Simulation summary

Ti3Co2Au3 (P-62m, no. 189) was studied in r²SCAN, where its volume equals 14.9 Å^3/atom. Within PBEsol, Ti2TaV3C4 (P-3m1, no. 164) (4 GPa) is found to have a volume of 11.1 Å^3/atom.